Simulation summary

When the etch step (*O)3SiF + H2O(g) → (*O)2SiF(OH) + *OH (H2O breaking the Si-O back bond) on α-quartz SiO2(10-10) with 7.6 vicinal silanols per nm² (1.31 nm² cell) is calculated with transition-state theory on HSE06-D3(BJ)//r2SCAN+rVV10 (remark: r2SCAN+rVV10 missed its lab check on barriers), the log₁₀[r(1 Torr, 250 °C)/s⁻¹] for reaction from the gas phase (r per free site) is -7.0, the log₁₀[r(1 Torr, 600 °C)/s⁻¹] for reaction from the gas phase (r per free site) is -3.5, the log₁₀[k(25 °C)/s⁻¹] for reaction from the adsorbed complex is -14.3, the log₁₀[k(250 °C)/s⁻¹] for reaction from the adsorbed complex is -3.1 and the log₁₀[k(600 °C)/s⁻¹] for reaction from the adsorbed complex is 2.9.